DFT results

Crystal & Symmetry & Method & Remark & Result \\
\hline
Ir$_6$Bi$_4$O$_{19}$ & I23 & DFT-r2SCAN & - & hydrostatic bulk modulus 122 GPa \\
ZnNi$_3$Ca$_2$Ge$_4$ & P$\bar{4}$m2 & DFT-r2SCAN & - & colour CIELAB (L*) 77; colour CIELAB (a*) 2; colour CIELAB (b*) 16; colour CIELAB (C*) 16 \\
YCeLi$_2$Te$_4$ & P2/m & r2SCAN+rVV10 & - & energy of formation -1.5 eV per atom \\
Ba3Tm2ReO9 & P-3m1 & DFT-r2SCAN & 4f levels left out & net moment without 4f moments 1 μB per formula unit; magnetisation without 4f moments 0.052 T; spin polarisation at Fermi level percent without 4f moments 100 \\
ZnY$_2$Ca & P4mm & DFT-r2SCAN & - & mean Bader basin volume (Ca) 18.1 Å³; mean Bader basin volume (Y) 32.6 Å³; mean Bader basin volume (Zn) 34.4 Å³ \\
GaCsH$_4$ & Pnma & r2SCAN shifted to the HSE06 gap & - & refractive index at 589 nm (along a) 1.66; refractive index at 589 nm (along b) 1.65; refractive index at 589 nm (along c) 1.65 \\
SrCoGa5 & P4/mmm & DFT-r2SCAN & - & plasma frequency 4.49 eV; rms Fermi velocity 6.48 ×10⁵ m/s; resistivity times mean free path 16.7 ×10⁻¹⁶ Ω m²; lowest plasma frequency 3.52 eV; highest plasma frequency 4.90 eV; resistivity times mean free path along best axis 14.0 ×10⁻¹⁶ Ω m² \\
LiNaCsH$_3$ & Cmcm & DFT-r2SCAN & - & energy of formation -0.3 eV per atom \\
Y3PO3 & C2/m & DFT-r2SCAN & - & bulk modulus 109 GPa \\
AlCa$_2$Li & Fm$\bar{3}$m & DFT-r2SCAN & - & plasma frequency 2.78 eV; rms Fermi velocity 3.38 ×10⁵ m/s; resistivity times mean free path 24.3 ×10⁻¹⁶ Ω m² \\
CrMgKBr$_6$ & P$\bar{3}$1c & r2SCAN+U+rVV10 shifted to the HSE06 gap & - & refractive index at 589 nm (across c) 1.94; refractive index at 589 nm (along c) 1.89 \\
LiAl5Se8 & P-42m & DFT-HSE06 & - & calculated band gap 2.7 eV \\
BaPd6Al12 & R-3m & DFT-r2SCAN & - & calculated band gap 0.0 eV \\
Hf2Cu3Ga4 & Cmce & DFT-r2SCAN & - & energy of formation -0.4 eV per atom \\
CrMnK$_2$N$_4$ & C2 & DFT-r2SCAN & - & energy of formation -0.4 eV per atom \\
Ga$_2$Ni$_9$Nb & P4/mmm & DFT-r2SCAN & - & plasma frequency 2.45 eV; rms Fermi velocity 2.27 ×10⁵ m/s; resistivity times mean free path 24.5 ×10⁻¹⁶ Ω m²; lowest plasma frequency 2.16 eV; highest plasma frequency 2.58 eV; resistivity times mean free path along best axis 21.6 ×10⁻¹⁶ Ω m² \\
SnNiHf$_{10}$Sb$_4$ & I422 & DFT-r2SCAN & - & mean Bader charge (Hf) 0.99 e; mean Bader charge (Ni) -1.56 e; mean Bader charge (Sn) -1.52 e; mean Bader charge (Sb) -1.70 e \\
ZnTaTi$_3$ & C2/m & DFT-r2SCAN & - & resistivity times mean free path along worst axis 32.3 ×10⁻¹⁶ Ω m² \\
RhGdI & P$\bar{3}$m1 & r2SCAN+rVV10 & - & electrons per atom (filled shells, Gd 5d) 1.9; band centre from the Fermi level (filled shells, Gd 5d) -2.81 eV; electrons per atom (filled shells, Gd 4f) 7.1; band centre from the Fermi level (filled shells, Gd 4f) -5.43 eV; electrons per atom (filled shells, Rh 4d) 8.3; band centre from the Fermi level (filled shells, Rh 4d) -2.42 eV \\
InZn$_3$Ba$_2$Ge$_4$ & P$\bar{4}$m2 & DFT-r2SCAN & - & absorption of a small sphere in water (400 to 700 nm) 11 μm²/μm³; absorption of a small sphere in water (700 to 1350 nm) 5.8 μm²/μm³ \\
Fr$_2$Te$_2$Se$_3$ & C2/m & r2SCAN+rVV10 & - & states at Fermi level with spin-orbit coupling 0.07 per eV per atom \\
CeLiK$_2$Cl$_6$ & P2$_1$/c & r2SCAN+U & - & distance to the next valence band of its spin 0.00 eV; distance to the valence top of the other spin 2.24 eV \\
Al$_5$IrY & P4/mmm & DFT-r2SCAN & - & plasma frequency 4.71 eV; rms Fermi velocity 8.13 ×10⁵ m/s; resistivity times mean free path 18.7 ×10⁻¹⁶ Ω m²; lowest plasma frequency 3.33 eV; highest plasma frequency 5.27 eV; resistivity times mean free path along best axis 15.1 ×10⁻¹⁶ Ω m² \\
Sr3Pd2Al9 & Immm & DFT-r2SCAN & - & colour CIELAB (L*) 80; colour CIELAB (a*) 1; colour CIELAB (b*) 1; colour CIELAB (C*) 2 \\
InLa & P4/mmm & DFT-r2SCAN & - & permittivity at 633 nm (ε1) -4.0; permittivity at 633 nm (ε2) 24 \\
AlSrSi & I4$_1$md & DFT-r2SCAN & - & wavelength (dip in reflectance) 490 nm; reflectance (dip in reflectance) 35 % \\
Mn$_7$H$_4$P$_6$O$_{24}$ & P$\bar{1}$ & r2SCAN+U & - & electron mass (at 5° from [110]) 0.47 m_e; electron mass (at 12° from [1−10]) 0.49 m_e; electron mass (at 8° from the normal to the ab plane) 0.52 m_e \\
ZnLiFrSe$_2$ & I$\bar{4}$m2 & r2SCAN + SOC & - & valence split off energy 0.49 eV; valence spin splitting 0.00 meV; conduction spin splitting 0.00 meV; conduction spin splitting coefficient α 0.05 eV Å \\
Ni$_4$La$_2$Ge$_3$Sb & P4mm & DFT-r2SCAN & - & interband ε2 (3 eV) 8.9; interband ε2 (5 eV) 11 \\
Ca2Ni3B6 & Cmmm & DFT-r2SCAN & - & plasma frequency 3.53 eV; rms Fermi velocity 4.33 ×10⁵ m/s; resistivity times mean free path 18.4 ×10⁻¹⁶ Ω m²; lowest plasma frequency 2.98 eV; highest plasma frequency 3.96 eV; resistivity times mean free path along best axis 14.9 ×10⁻¹⁶ Ω m² \\
PbRbPSe$_4$ & P2$_1$/m & r2SCAN+rVV10 & - & field gradient Vzz (Rb) 2.63 ×10²¹ V/m²; field gradient's asymmetry (Rb) 0.95; quadrupole coupling size (Rb) 8.49 MHz; highest NQR line (Rb) 4.85 MHz; field gradient Vzz (Pb) 15.7 ×10²¹ V/m²; field gradient's asymmetry (Pb) 0.36 \\
AuIrMg$_4$La$_2$ & Amm2 & DFT-r2SCAN & - & absorption of a small sphere in water (400 to 700 nm) 18 μm²/μm³; absorption of a small sphere in water (700 to 1350 nm) 5.7 μm²/μm³ \\